Crystal	Functional	Remark	Result
rhenium atom replacing molybdenum in a free-standing 2H-MoS$_{2}$ monolayer	rev-vdW-DF2	depends on the cell's size; not checked against measurements	neutral defect formation energy referenced to hcp Re and bcc Mo 1.92 eV
Cl adatom defect in free-standing monolayer WS$_{2}$ (2H phase)	r²SCAN+rVV10	not checked against measurements	ΔH$_{f}$(q = 0) vs Cl$_{2}$ gas 0.49 eV